Within r2SCAN, an O atom (bonded to 3 Ga; 2.72 Å from the defect) at interstitial H (charge -1; as H on metal; nearest metals Ga at 1.5 Å, Ga at 3.0 Å, Ga at 3.1 Å, Ga at 3.1 Å and Ga at 3.2 Å) in amorphous Ga2O3 (remark: such values missed their lab check; a learned potential made the glass; usually not the lowest form at this charge) is found to have a quadrupole coupling C_Q of ¹⁷O of 4.57 MHz and a field-gradient asymmetry η of 0.26.
An O atom (bonded to 1 In and 3 Zn; 3.21 Å from the defect) at interstitial H (charge -1; as a hydroxyl; nearest metals Zn at 2.5 Å, Zn at 2.6 Å, In at 2.7 Å, In at 2.9 Å and Zn at 2.9 Å) in amorphous In-Ga-Zn oxide (In:Ga:Zn = 2:1:3) was studied in r2SCAN (remark: such values missed their lab check; a learned potential made the glass; it may ionize in a larger cell; metals trap two of the electrons, and in HSE06 such forms are almost never as stable as charge +1), where its quadrupole coupling C_Q of ¹⁷O equals 2.71 MHz and its field-gradient asymmetry η equals 0.43.
Within r2SCAN, an O atom (bonded to 3 In and 1 Zn; 2.67 Å from the defect) at an O vacancy holding two H (charge 0; as two H on metals; the missing O was bonded to 3 In and 1 Zn; nearest metals In at 1.9 Å, In at 2.5 Å, In at 2.5 Å, Zn at 2.6 Å and In at 3.6 Å) in a-In–Ga–Zn–O with cation ratio In:Ga:Zn = 5:1:3 (remark: such values missed their lab check; a learned potential made the glass) is found to have a quadrupole coupling C_Q of ¹⁷O of -3.15 MHz and a field-gradient asymmetry η of 0.72.
Within LAK on r2SCAN geometries, an O atom (bonded to 1 Ga and 2 Zn; 2.91 Å from the defect) at an O vacancy holding two H (charge 0; as two H on metals; the missing O was bonded to 2 In and 1 Zn; nearest metals In at 2.0 Å, Zn at 2.1 Å, In at 2.1 Å, Zn at 3.6 Å and Zn at 3.6 Å) in amorphous InGaZnO4 of low density (5.53 g/cm³) (remark: such values missed their lab check; a learned potential made the glass) is found to have a quadrupole coupling C_Q of ¹⁷O of 4.71 MHz.
An O atom (bonded to 2 In and 2 Zn; 2.96 Å from the defect) at an O vacancy holding one H (charge +1; as H on metal; the missing O was bonded to 1 In, 1 Ga and 2 Zn; nearest metals In at 2.0 Å, Zn at 2.3 Å, Zn at 2.4 Å, Ga at 2.7 Å and Zn at 3.5 Å) in a-In–Ga–Zn–O with cation ratio In:Ga:Zn = 1:1:2 was studied in LAK on r2SCAN geometries (remark: such values missed their lab check; a learned potential made the glass; includes a lasting rearrangement of the glass), where its quadrupole coupling C_Q of ¹⁷O equals 1.35 MHz.
An O atom (bonded to 3 In and 1 Zn at 2.04 to 2.34 Å) in a-In–Ga–Zn–O with cation ratio In:Ga:Zn = 4:2:3 (quenched structure 4, no defects) was studied in r2SCAN with semicore states (remark: such values missed their lab check; a learned potential made the glass), where its quadrupole coupling C_Q of ¹⁷O equals -0.68 MHz.
An O atom (bonded to 1 In and 3 Zn; 3.90 Å from the defect) at an O vacancy holding one H (charge -1; as H on metal; the missing O was bonded to 4 In; nearest metals In at 1.7 Å, In at 2.2 Å, In at 2.3 Å, In at 2.6 Å and In at 3.7 Å) in a-In–Ga–Zn–O with cation ratio In:Ga:Zn = 5:1:6 was studied in r2SCAN (remark: such values missed their lab check; a learned potential made the glass; it may ionize in a larger cell; metals trap two of the electrons, and in HSE06 such forms are almost never as stable as charge +1; the sign means little, as η is near 1), where its quadrupole coupling C_Q of ¹⁷O equals -1.99 MHz and its field-gradient asymmetry η equals 1.
An O atom (bonded to 1 In, 1 Ga and 2 Zn; 3.83 Å from the defect) at interstitial H (charge -1; as a hydroxyl; nearest metals Zn at 2.3 Å, Zn at 2.4 Å, Ga at 2.5 Å, In at 2.7 Å and In at 3.0 Å) in a-In–Ga–Zn–O with cation ratio In:Ga:Zn = 1:2:1 was studied in r2SCAN (remark: such values missed their lab check; a learned potential made the glass; metals trap two of the electrons, and in HSE06 such forms are almost never as stable as charge +1), where its quadrupole coupling C_Q of ¹⁷O equals 3.61 MHz and its field-gradient asymmetry η equals 0.59.